Computed values

Within r²SCAN+rVV10, a free-standing ZrO₂ slab (parent phase: tetragonal P42/nmc, orientation: (101), cation layers: 5) (indices for (a, b, c) = (3.6, 3.6, 5.2) Å, substitutional NH on O sites, 4 per 45 Å² on each side) (remark: the same calculation in HSE06 missed its lab check; sensitive to the arrangement of H; the k-mesh can miss a band edge) is found to have an ionisation energy from the bulk band edge (face with the higher vacuum level) of 5.99 eV and an ionisation energy I from bulk E_v at the face with lower E_vac of 5.93 eV.
Within one-shot HSE06 on r²SCAN+rVV10 orbitals and geometries, an unsupported 8-cation-layer (011) slab cleaved from ferroelectric o-Hf₀.₅Zr₀.₅O₂ (Pca21) (+1.5% in-plane biaxial strain, no adsorbates, polar axis along [001], Hf and Zr on alternating planes) (remark: this method missed its lab check; it may have no barrier to the lower form; only metastable; the k-mesh can miss a band edge) is found to have a depth of the bulk valence band maximum below the vacuum level of the positive polar face of 6.37 eV and a bulk-referenced ionization potential of the negatively polarized surface of 8.01 eV.